First-principles data

## Cu2O(100) with 5.6 bridging OH per nm² (a model of copper's native oxide) versus amorphous SiO2 with 4.1 OH per nm², initial uptake of dicarbonyl(methylcyclopentadienyl)(nitrosyl)molybdenum with no inhibitor, precursor at 10 Pa
transition-state theory on HSE06-D3(BJ)//r²SCAN+rVV10 (no better than guessing on published processes) results
remark: r2SCAN+rVV10 missed its lab check on sticking probabilities; first steps on ideal surfaces, not a film's selectivity; one patch of a glass that a learned potential made; the slab has a lower form; this approach missed its lab check on selectivity
orders of magnitude in uptake-rate ratio, oxidized Cu over SiO2, at 150 °C: 2.8
orders of magnitude in uptake-rate ratio, oxidized Cu over SiO2, at 250 °C: 2.2
orders of magnitude in uptake-rate ratio, oxidized Cu over SiO2, at 350 °C: 1.7

## α-quartz SiO2(0001) slab terminated with 9.7 fluorine atoms per nm², etch step (*O)SiF3 + HCl(g) → *OH + SiClF3(g) (HCl breaking the last Si-O back bond; once the site has reacted with 1 HF), 1.44 nm² cell
r²SCAN+rVV10 results
remark: not checked against measurements
adsorption energy E_ads before reaction (negative = exothermic): -0.22 eV
energy of the separated products relative to the separated reactants: 0.46 eV
reaction energy from separated reactants to adsorbed products: 0.00 eV
desorption energy of the gas-phase product: 0.46 eV

## Mo substituting for Si at the asymmetric 60° grain boundary (-9 3 4)/(-5 -1 20) in C11b MoSi2, lowest arrangement found, 1.66 antisite atoms per nm²
LAK + Landauer transport results
remark: the same calculation in r2SCAN missed its lab check on pure metals' clean boundaries; includes any change in the boundary's own structure; a lower structure may exist; sensitive to the cell, as the crystal has few channels; may not be converged
excess specific resistance relative to the clean boundary: -1.7 fΩ m²

## P substituting for Al at the coincidence interface of NiAl(110) with O-terminated α-quartz SiO2(0001), one solute atom per 1.74 nm², matched at 15:8 surface cells, rotated by 30°, SiO2 strained by 2.9% and 0.8%
DFT-PBEsol results
remark: not checked against measurements; an idealized interface, with no sites tried inside the SiO2; the partner has distorted
solute segregation energy to the energetically preferred site from a substitutional site in bulk NiAl (negative if bound): -1.22 eV

## atomic Ca incorporated interstitially in a-C:H ([H] = 36 at.%), charge +1, Fermi level at mid-gap, mean over cells' lowest sites
HSE06 on r²SCAN geometries results
remark: not checked against measurements; the glass is a bond-switching model; the glass settled further in some cells; charge or spin leaves the guest in some cells
solution energy referenced to the isolated Ca atom: -1.13 eV

## bare W(110), reaction HfCl4 → HfCl3* + Cl* at a full inhibitor layer of butanethiol (bound by BuSH → C4H9* + S* + ½ H2; 2.7 per nm²), 1.48 nm² cell
optB88-vdW//r²SCAN+rVV10 results
remark: not checked against measurements; the inhibitors move aside, over an unknown barrier
final-state energy with products adsorbed, relative to reactants at infinite separation: -0.87 eV

## α-alumina (R-3c, No. 167), Si–vacancy defect pair (Si_Al–V_Al), in its lowest form at each charge
DFT-r2SCAN results
remark: not checked against measurements
trap level Et − Ev (-/2-): 0.94 eV
linear pressure coefficient of ε(-1/-2) − E_VBM: 7 meV/GPa
d(EC − ET)/dp, -1/-2 level: 43 meV/GPa

## C in place of one Al atom 4.3 Å below the Al/Rh-terminated RhAl(110) surface, C relaxes off the site
RPBE on rescaled rev-vdW-DF2 geometries results
remark: the same calculation in rev-vdW-DF2 missed its lab check on pure metals
substitution energy of C for Al (C referenced to gas-phase CH4 minus 2 H2, Al to solid Al): 6.54 eV

## Ga-Zn-O in the amorphous phase (Ga:Zn at. ratio 1:2), Ga atom (bonded to 4 O; 3.89 Å from the defect) at an O vacancy holding two H (charge +2; as one H on metal and a hydroxyl; the missing O was bonded to 1 Ga and 3 Zn; nearest metals Ga at 1.9 Å, Zn at 1.9 Å, Zn at 2.1 Å, Zn at 2.8 Å and Zn at 3.3 Å)
DFT-r2SCAN results
remark: not checked against measurements; a learned potential made the glass; without the cell's charged background, about 0.2 eV higher per unit of positive charge; with the core hole its sign may differ
initial-state Ga 1s core-level binding energy shift relative to the Ga average in the defect-free film: 0.10 eV
Ga 1s binding energy shift in the initial-state approximation, relative to the same atom without the defect: -0.16 eV

## vacancy-compensated Pb-doped Pca2₁ HfO2, Pb on 6.25% of cation sites and vacancies on 3.12% of O sites, stress-free, one quasi-random Hf30Pb2O62 cell, uniform polarization reversal with oxygen crossing the cation planes, through Pbcm
DFT-r2SCAN results
remark: the same calculation in r2SCAN+rVV10 missed its lab check; real films switch at far lower fields
intrinsic Ec from the steepest slope of the path (forward): 18.0 MV/cm
intrinsic coercive field for backward switching, from the steepest slope of the energy path: 18.1 MV/cm

## a-InGaZnO4 cooled at a rate of 3 × 10¹² K/s, O atom (bonded to 1 In, 1 Ga and 1 Zn; 2.03 Å from the defect) at interstitial H (charge +1; as a hydroxyl; nearest metals Zn at 2.4 Å, Zn at 2.5 Å, In at 2.7 Å, Ga at 2.7 Å and Zn at 2.8 Å)
DFT-r2SCAN results
remark: such values missed their lab check; a learned potential made the glass; includes a lasting rearrangement of the glass
¹⁷O NMR quadrupolar coupling parameter C_Q: 5.33 MHz
ηQ: 0.37

## electron-impact cracking of TaCl4(OCH2CF3) gas to TaCl4⁺ + OCH2CF3 + 2e⁻
B2GP-PLYP-D3(BJ)//ωB97X-D3(BJ) results
remark: not checked against measurements
thermochemical onset at 0 K: 11.25 eV

## the gas-phase reaction Zn(acnac)2 → Zn(acnac) + acnac, acnac: 4-methylamino-3-penten-2-onato
ωB97M(2)//PBE0-D3(BJ) results
remark: not checked against measurements
bond dissociation energy at 298 K (as an enthalpy): 414.4 kJ mol⁻¹

## In-Ga-O in the amorphous phase (In:Ga at. ratio 3:1), O atom (bonded to 3 In and 1 Ga; 2.98 Å from the defect) at an O vacancy (charge +2; the missing O was bonded to 1 In and 2 Ga; nearest metals Ga at 2.0 Å, Ga at 2.1 Å, In at 2.2 Å, Ga at 3.2 Å and In at 3.2 Å)
LAK on r²SCAN geometries results
remark: such values missed their lab check; a learned potential made the glass
¹⁷O NMR quadrupolar coupling parameter C_Q: 2.54 MHz

## pristine (101) facet of anatase TiO2, surface O atom (bonded to H and 2 Ti; level with the adsorbate-free surface's top heavy atom) beside reacted hexafluoroacetylacetone (enol) (split into C5HF6O2 (on Ti) and H (on O)), coverage 0.86 per nm²
r²SCAN on r²SCAN+rVV10 geometries results
remark: other products may be lower
ground-state partial charge on O from Bader analysis: -1.25 e
QTAIM charge of O in the presence of the core hole, including the hole's charge: -0.80 e

## CH2OH adsorbed on Ni/Si-terminated NiSi(010) (axes b < a < c)
rev-vdW-DF2 results
smallest bond length between C of the adsorbate and Si of the surface: 1.95 Å
smallest bond length between O of the adsorbate and Si of the surface: 1.94 Å
intra-adsorbate C–H bond length: 1.10 Å
intra-adsorbate C–O bond length: 1.50 Å
intra-adsorbate O–H bond length: 1.01 Å